Computed values

RuBa$_{2}$N$_{2}$ (I4/mmm, No. 139), $\mathrm{Lu_{Ba}}$ center, 1-in-10 replacement | WC (remark: doubtful: it includes the strain energy of another functional's geometry) | substitution energy: -0.45 eV
Sn$_{4}$CuNi$_{2}$ (R$\bar{3}$m, No. 166), (0001)-oriented surface, 8.6 Å thick film | HSE | density of states within about 0.2 eV of the Fermi level: 0.542 states/eV per atom
Cd$_{3}$MgSeTe$_{3}$ (P3m1, No. 156), $\mathrm{Va_{Cd}}^{0}$ center (next to 1 Se and 3 Te), 32-atom host supercell, chemical potentials taken from the elemental phases | optPBE-vdW (remark: doubtful: it includes the strain energy of another functional's geometry) | formation energy: 2.22 eV
GdFeO3-type MnBiO$_{3}$, (001)-oriented surface, 5.4 Å thick film | r²SCAN | mean distance to the nearest neighbour: 1.956 Å | distance between the film's outermost nuclei: 4.070 Å | shortest distance between two atoms: 1.823 Å
YSbS$_{3}$ (P2$_{1}$/m, No. 11), (010)-oriented surface, 6.1 Å thick film | GGA-PBEsol | electron affinity: 4.49 eV
ZnAgSr$_{2}$ (P4/mmm, No. 123), (110)-oriented surface, 8.2 Å thick film | HSE12 (remark: doubtful: it includes the strain energy of another functional's geometry) | surface energy: 0.53 J/m2
K3Au3As2 (R-3m) | HSE | calculated widest gap near the Fermi level: 1.593 eV | calculated gap between filled and empty levels: 1.593 eV
KSnH (P21/m), (010) surface, 11.4 Å film | HSE | calculated band gap: 0.59 eV
Fe4Co2SnSi (P-4m2), Ge substituting for Sn, 25% Ge | DFT-LDA | density of states within about 0.4 eV of the Fermi level: 0.841 states/eV per atom | spin polarisation near the Fermi level: -20.56 % | net spin moment of the cell: 39.52 μB | largest spin moment on one atom: 2.594 μB
NiPt$_{4}$Ti$_{5}$Ge$_{5}$ (Cm, No. 8), $\mathrm{Va_{Ti}}^{0}$ center (site 1 of 5), 45-atom supercell | GGA-PBEsol (remark: doubtful) | net spin moment of the cell: 0.217 μB | largest spin moment on one atom: 0.021 μB
Ge6SSeTe4 (P1, No. 1) | HSE | calculated widest gap near the Fermi level: 0.654 eV | calculated gap between filled and empty levels: 0.654 eV
HgBeS$_{2}$ (Pmn2$_{1}$, No. 31), (100)-oriented surface, 5.5 Å thick film | HSE | mean distance to the nearest neighbour: 2.151 Å | distance between the film's outermost nuclei: 4.307 Å | shortest distance between two atoms: 2.013 Å
InAuSc (P$\bar{6}$m2, No. 187) | HSE | calculated band gap: 0.00 eV
Al$_{3}$Co$_{3}$Nb$_{2}$TaLi$_{3}$ (Cc, No. 9) | CAM-B3LYP | volume: 13.1 Å³/atom
Hg$_{4}$CdTe$_{5}$ (Imm2, No. 44), (100)-oriented surface, 6.9 Å thick film | HSE (remark: doubtful: the cells may differ in a second way, such as a distortion that only some of them made, so their differences needn't come from the stated change) | electron affinity: 3.86 eV
ZnRuCa (C2/m, No. 12), $\mathrm{Hf_{Ca}}$ center, 1-in-12 replacement | r²SCAN+SOC (remark: doubtful: it includes the strain energy of another functional's geometry) | substitution energy: -0.02 eV
ZrTe$_{2}$ (R$\bar{3}$m, No. 166), freestanding sheet, 2-layer-thick film | MS-PBEl (remark: doubtful) | work function: 4.85 eV
W$_{3}$NbS$_{7}$Se (Cm, No. 8), $\mathrm{Sb_{S}}$ center (site 4 of 7), 1-in-14 replacement | r²SCAN-L (remark: doubtful: it includes the strain energy of another functional's geometry) | substitution energy: 2.52 eV
InZrSeS (R3m, No. 160), (11$\bar{2}$0)-oriented surface, 5.4 Å thick film | GGA-PBEsol | work function: 4.21 eV
Al$_{3}$Ga$_{3}$As$_{5}$Sb (Pm, No. 6), $\mathrm{Va_{As}}^{0}$ center (site 5 of 5), 24-atom host supercell, chemical potentials taken from the elemental phases | DFT-LDA (remark: doubtful: it includes the strain energy of another functional's geometry) | formation energy: 3.79 eV
gamma-MoNa$_{2}$O$_{4}$, vanadium substituting for Mo, 1-in-4 replacement | HSE | substitution energy: 1.15 eV
GaScSr$_{2}$O$_{5}$ (Cm, No. 8), $\mathrm{Pb_{Ga}}$ center, 1-in-4 replacement | mBEEF | net spin moment of the cell: 1 μB | largest spin moment on one atom: 0.191 μB
GeSi$_{3}$ (I$\bar{4}$2d, No. 122), (110)-oriented surface, slab thickness 11.6 Å, H-passivated | HSE | electron affinity: 3.38 eV
HfZn3AlGa2 (C2/m) | GGA-PBEsol | volume: 17.5 Å³/atom